Al4Sr3P2 (P-4m2), no spin | r2SCAN meta-GGA | calculated band gap 0.00 eV